{"compound": "delafossite CuInO2", "space_group": "R-3m", "system": "(11-20) surface, 5.0 Å film", "method": "HSE", "calculated smallest direct gap [eV]": 1.360}
{"compound": "orthorhombic CoCuSi₂", "space_group": "Pmn2₁", "system": "(100) surface, film 6.8 angstroms in thickness", "method": "DFT-LDA", "density of states within about 0.2 eV of the Fermi level [states/eV per atom]": 0.548}
{"compound": "Ga4AlAs5", "space_group": "Cm", "system": "(11-20) surface, 4.0 Å film", "method": "MS2", "ionization energy [eV]": 5.50}
{"compound": "hexagonal YAgPb", "space_group": "P-62m", "method": "LDA (VWN)", "remark": "doubtful: the average over energy may be far from the value at the Fermi level itself, and can even change the other way", "density of states within about 0.4 eV of the Fermi level [states/eV per atom]": 0.251}